formula	space group	system	method	remark	energy of formation [eV]	experimental value
selenium	No. 152	neutral O_i center, 27-atom cell, from the pure elements	r2SCAN+D4	doubtful: it includes the strain energy of another functional's geometry	0.1	-
ordered Ge0.25Si0.75	No. 25	neutral Si_i center, under +1% of biaxial strain in the (100) plane ({110} on the underlying cubic axes), 32-atom cell, Si-rich	PBEsol	-	3.3	-
SnSiO4	Cmmm	neutral O vacancy (4-fold site), under +1.5% of biaxial strain in the (010) plane ({110} on the underlying tetragonal axes), 24-atom cell, from the pure elements	LDA	doubtful: it includes the strain energy of another functional's geometry	4.0	-
ordered Cd0.5Zn0.5S	No. 156	neutral V_S center (next to 1 Cd and 3 Zn), 36-atom cell, from the pure elements	r2SCAN	doubtful: it includes the strain energy of another functional's geometry	3.6	-
SnBiSbS4	-	neutral V_Sb center in a sheet, 28-atom cell, from the pure elements	LAK	doubtful: it includes the strain energy of another functional's geometry	0.2	-
alpha-lithium aluminate	No. 166	neutral V_Li center, 28-atom cell, from the pure elements	PBE+D3	doubtful: it includes the strain energy of another functional's geometry	5.2	-
2H-barium cobaltite	No. 194	neutral V_Co center, 30-atom cell, from the pure elements	PBEsol	-	5.1	-
Na2LiSbO4	No. 187	neutral V_O center (next to 1 Sb), under -1% of biaxial strain in the (0001) plane (on the ordered crystal's own axes), 32-atom cell, from the pure elements	revTPSS	doubtful: it includes the strain energy of another functional's geometry	1.2	-
fcc Ir	Fm-3m	neutral Ir vacancy, 36-atom cell, from the pure elements	PBEsol	-	1.9	Ir (Fm-3m): vacancy formation energy 1.97 eV
MoSi3C4	No. 156	neutral V_C center (site 3 of 4), 32-atom cell, from the pure elements	PBE	doubtful: it includes the strain energy of another functional's geometry	0.7	-
MoSSe	No. 156	neutral V_Se center (site 4 of 4), 36-atom cell, from the pure elements	PW91	doubtful: it includes the strain energy of another functional's geometry	2.2	-
K2Sb2HfS6	P-3	neutral S interstitial, 33-atom cell, from the pure elements	r2SCAN+SOC	doubtful: it includes the strain energy of another functional's geometry	1.0	-
Mg2SnSiN4	No. 82	neutral V_Mg center (site 2 of 2), 32-atom cell, from the pure elements	PET-OMat-S+D3(BJ) (machine-learned potential)	-	5.9	-
ordered Si0.5Ge2.5N4	No. 6	neutral V_N center (site 3 of 8), 28-atom cell, from the pure elements	PBE+D3(BJ)	doubtful: it includes the strain energy of another functional's geometry	2.3	-
ordered CsI0.5Br0.5	No. 139	neutral V_Br center, under -0.8% of biaxial strain in the (001) plane, 32-atom cell, from the pure elements	PBEsol	-	4.1	-
Cu2GaInO4	P-3m1	neutral Ga-on-Cu antisite, 32-atom cell, from the pure elements	LDA	doubtful: it includes the strain energy of another functional's geometry	-0.3	-
TaNb2Al9	No. 71	neutral V_Nb center, 36-atom cell, from the pure elements	SevenNet-0 (machine-learned potential)	-	1.8	-
TiCoSi	No. 157	neutral V_Ti center, 27-atom cell, from the pure elements	PBE	-	3.1	-
ordered Ge0.5Si4.5C2	No. 8	neutral Si_i center, 42-atom cell, from the pure elements	MACE-MPA-0 (machine-learned potential)	doubtful: it relaxed to a cell whose proportions differ from the given one's by over 8%	3.2	-
SnSi5C6	C2	neutral C interstitial, 36-atom cell, from the pure elements	PBEsol	doubtful	5.7	-
alpha-quartz GeO2	P3221	neutral O vacancy, 27-atom cell, O-rich	LDA	doubtful: it includes the strain energy of another functional's geometry	3.7	-
Sn2Si4C3Ge3	No. 156	neutral Sn_Si center (site 1 of 4), 36-atom cell, from the pure elements	PET-OMat-S (machine-learned potential)	-	1.0	-
WMo3S4Se4	No. 156	neutral Se_S center (site 2 of 4), 36-atom cell, from the pure elements	PBE+D3(BJ)	-	0.5	-
SnPtS2Se2	No. 156	neutral V_S center (next to 3 Pt), 24-atom cell, from the pure elements	LDA	doubtful: it includes the strain energy of another functional's geometry	2.3	-
nickel cobalt sulfide	No. 141	neutral Ni_S center, 28-atom cell, from the pure elements	PET-OMat-S (machine-learned potential)	-	2.6	-
W2Mo2S5Se3	No. 156	neutral Se_S center (site 3 of 5), 36-atom cell, from the pure elements	PET-OMat-S+D3(BJ) (machine-learned potential)	-	0.6	-
CuAu-ordered InAlAs2	P-4m2	neutral As vacancy, 32-atom cell, from the pure elements	PBEsol	doubtful: it includes the strain energy of another functional's geometry	3.3	-
Na2Sr2CS	No. 174	neutral V_Sr center, 36-atom cell, from the pure elements	PBEsol	doubtful	1.2	-
Ti2CN	No. 166	neutral V_C center, 32-atom cell, from the pure elements	r2SCAN	doubtful: it includes the strain energy of another functional's geometry	1.3	-
BiCuSeO	No. 129	neutral V_Se center, 32-atom cell, from the pure elements	PBE	-	2.2	-
rock-salt indium nitride	No. 225	neutral V_N center, 32-atom cell, In-rich	PBE	-	1.6	-
CsGdCdTe3	No. 63	neutral V_Te center (3-fold site), 36-atom cell, from the pure elements	PBEsol	-	2.2	-